Simulation summary

When NaClO$_4$·2H$_2$O (space group P$\bar{1}$) is calculated with r2SCAN+rVV10, the pressure coefficient of the band gap dE_g/dP is 127 meV/GPa, the computed change in band gap per unit volumetric strain is -2.26 eV, the computed direct band gap deformation potential ∂E$_g$,dir/∂ln V is -2.70 eV and the bulk modulus of elasticity is 17.8 GPa.
We ran r²SCAN on Ni$_3$Pt$_7$ (space group C2/m) and found that its ΔE$_f$ is -0.09 eV per atom. In the lab, Pt0.7Ni0.3 (alloy, Fm-3m) shows a formation enthalpy of -7.238 kJ/mol (298 K, solid solution, from solid Pt and Ni).
When Na$_2$Sc$_3$Cl$_8$ (space group Cm) is calculated with r²SCAN, the electron effective mass m* is 9.50 m_e.
We ran r²SCAN on Co$_5$SiB$_2$ (space group I4/mcm) and found that its average volume per atom is 9.2 Å3/atom.
When PdAuSn$_4$ (space group P4/mmm) is calculated with r²SCAN, the interband contribution to ε$_2$ at 3 eV is 12 and the interband contribution to ε$_2$ at 5 eV is 5.3.
When SrLaTe$_2$ (space group P$\bar{3}$m1) is calculated with r2SCAN+rVV10, the absorption cross section per particle volume (C$_{abs}$/V) for a small sphere immersed in water, 400 to 700 nm is 6.6 μm²/μm³ and the absorption cross section per particle volume (C$_{abs}$/V) for a small sphere immersed in water, 700 to 1350 nm is 21 μm²/μm³.
When KNaGa$_2$I$_4$ (space group P2/m) is calculated with r2SCAN+rVV10, the m$_e$* along c is 0.32 m_e, the b-axis electron effective mass is 0.34 m_e and the conduction-band effective mass along the bc-plane normal is 1.8 m_e.
We ran HSE on MnGe$_2$F$_6$ (space group C2/c) and found that its computed E$_g$ is 4.79 eV.
When Y$_2$AgSi$_2$ (space group P4/mbm) is calculated with r²SCAN, the electronic density of states at the Fermi level N(E$_F$) is 0.50 per eV per atom.
We ran r²SCAN on Sc4PtAg3 (space group P4/mmm) and found that its free-carrier plasma frequency is 5.14 eV, its RMS Fermi velocity is 5.45 ×10⁵ m/s, its ρ·λ is 10.6 ×10⁻¹⁶ Ω m², its minimum unscreened plasma frequency is 4.98 eV, its maximum plasma energy ħω_p is 5.22 eV and its ρλ product along the best axis is 10.0 ×10⁻¹⁶ Ω m².
We ran r2SCAN+U shifted to the HSE06 gap on BaVF5 (space group P212121) and found that its static refractive index n(0) is 1.55, its high-frequency dielectric constant is 2.41, its n at 589 nm is 1.56, its optical birefringence (λ → ∞) is 0.031, its refractive-index anisotropy at 589 nm is 0.033 and its Abbe number is 75.
When h-HoMnO$_3$ is calculated with r2SCAN+U, the in-plane (ab) hole effective mass is 4.6 m_e and the effective mass of holes in the c direction is 19 m_e.
When RbMoCl$_6$ (space group Cm) is calculated with r2SCAN+U+rVV10, the average volume per atom is 29.1 Å3/atom.
We ran r²SCAN on NaAlO2 (space group Pna21) and found that its shear elastic modulus is 46.6 GPa, its Young's modulus is 119 GPa, its Poisson ratio is 0.28, its density ρ is 2.77 g/cm3, its bulk modulus of elasticity is 86.5 GPa and its universal elastic anisotropy index is 0.73. Experiment gives it a density of 2.754 g/cm³ (orthorhombic).
We ran r²SCAN on Y$_6$PtCu$_5$ (space group Cmmm) and found that its D(E$_F$) with spin-orbit interaction is 0.56 per eV per atom and its cohesive energy including spin-orbit coupling is 4.50 eV per atom.
We ran r²SCAN on Ti2FeAu (space group P4/mmm) and found that its average QTAIM charge of Ti is 1.29 e, its average QTAIM charge of Fe is -1.19 e and its average QTAIM charge of Au is -1.39 e.